Simulation summary

finite-field PBEsol gives those unreacted Ge-H bonds that were held in place (8 per cell) around the step AsH3(g) + H* → AsH2* + H2(g) (at a surface Ge atom) on Ge(111):H (1.2 nm² cell) (remark: not checked against measurements; each bond is taken as a local mode) a pre-reaction IR intensity summed over their stretching modes, with the field perpendicular to the surface of 191 km/mol. HSE06 gives the silicon-vacancy pair (Si_Ga–V_P) in zincblende gallium monophosphide (space group F-43m) (charge +1, spin 1/2, about Cs symmetry, nucleus: P with 1 Si at 2.29 Å and 3 Ga at 2.39 Å, 2.29 Å from the atom with the most spin, mean of 2 alike) (remark: this charge is never the stable one; the isotropic part lacks core polarization) a ³¹P isotropic hyperfine interaction a_iso of 67.1 MHz and a b(³¹P) (A∥ = a + 2b) of 15.9 MHz. HISS gives an O vacancy in the interface region of SiO2 on Si(001), model 3 (4.2 Å into the amorphous SiO2 from interface 1, at a site bonded to 2 Si) (remark: one site in one model; shallow levels aren't counted) a stable charge state throughout the Si band gap of 0.00 e. r²SCAN gives GaSb (F-43m) with Si on 3.12% of the Ga sites (5.5×10²⁰ cm⁻³) (periodic array of neutral dopants, at the undoped r2SCAN+rVV10 lattice, no spin-orbit coupling) (remark: not checked against measurements; the sampled k-points may miss some valleys) an E_F relative to the CB edge (undoped host, equal number of excess electrons, jellium countercharge) of 0.539 eV. r²SCAN gives lattice diffusion of Nb in Ir (remark: this method missed its lab check) a Q = E_f + E_m (E_f = 0 if no defect must form) of 4.36 eV. r²SCAN+rVV10 gives the reaction AlMe2(OiPr) → AlMe(OiPr)* + Me* (dissociative adsorption) on unpassivated W(110) surface (1.13 nm² cell) a ZPE correction to the adsorption energy of the unreacted adsorbed state of -0.01 eV and a change in the product's energy relative to the separated reactants on including ZPE of -0.02 eV. RPBE on r²SCAN geometries gives Bi migration by the vacancy mechanism in TiN (space group Fm-3m) (on Ti's site, paired with a vacancy of Ti, rich limits set by the pure elements or spontaneous vacancies, ignoring other compounds) (remark: the same calculation in r2SCAN missed its lab check; diffusion in real samples may be far faster) a diffusion activation energy at the equilibrium vacancy concentration under Ti-rich conditions of 4.58 eV and a diffusion activation energy at the equilibrium vacancy concentration under N-rich conditions of 2.81 eV. r²SCAN on HSE06 geometries predicts that the fluorine-vacancy pair (F_O–V_La) in hexagonal lanthanum sesquioxide (charge -3, spin 1/2, on the O site with 4 La at a mean 2.39 Å, about Cs symmetry, nucleus: La with 7 O at 2.35 to 2.80 Å, 3.76 Å from the atom with the most spin, mean of 2 alike) has an integrated spin magnetization in the atom's Voronoi volume of 0.064 electrons. optB88-vdW//rev-vdW-DF2 predicts that the elementary step Al(CH3)2Cl* → Al(CH3)Cl* + CH3* over the Al termination of Al3Ti(110) in the presence of preadsorbed iodine (6.4 atoms/nm²) (1.4 nm² cell) (remark: the same calculation in rev-vdW-DF2 missed its lab check on clean surfaces' barriers; the layer has a lower arrangement that the search missed; the barrier may be too high, as the path starts above the reactants' lowest state; the surface itself rearranges; counts from the reactant's rearranged layer; the top may be too high, as its layer is in a higher form than the reactant's; DFT didn't follow the whole path) has an apparent activation energy relative to the gas-phase reactant of 1.44 eV. r²SCAN gives interstitial Mg in amorphous Ta4N5 (relaxed from the largest voids, mean over sites) (remark: this method missed its lab check; a learned potential made the glass; the glass settled further at some sites; an estimate, as the glass settled further at some sites; other atoms move most in some hops; single hops understate the barrier to diffusion) a solution energy at the saddle point of the lowest-barrier hop, relative to bulk Mg of 1.06 eV. r²SCAN+rVV10 predicts that a bilayer of GaSe-type Ga2SSe (S-Ga-Ga-Se from the bottom) on GaSe in AbbA CaaC stacking (sites lettered from the bottom, anions in capitals, strained to a common lattice) (remark: not checked against measurements) has an E_VBM − E_vac (top-side vacuum, k at 0.14 of Γ→K) of -5.674 eV, a projected weight of the highest-energy valence band state on layer 1 from the bottom of 62 %, a projected weight of the highest-energy valence band state on layer 2 from the bottom of 38 %, a conduction band minimum at M relative to the top vacuum level of -3.658 eV, a fraction of the CBM state localized on layer 1 from the bottom of 12 % and a fraction of the CBM state localized on layer 2 from the bottom of 88 %. HSE06 gives the boron-boron pair (B_Mg–B_Mg) in magnesium monoxide (space group Fm-3m) (charge +1, spin 1/2, about C2 symmetry, nucleus: B with 3 O at 1.43 to 1.49 Å, 1 B at 1.82 Å and 3 Mg at 2.43 to 2.44 Å, part of the defect and with the most spin, mean of 2 alike) (remark: this charge is never the stable one; in a test radical the isotropic part was over 25% off the all-electron value) an a_iso(¹¹B) of 179 MHz and a dipolar hyperfine coupling T of ¹¹B (A∥ = a_iso + 2T) of 28.4 MHz.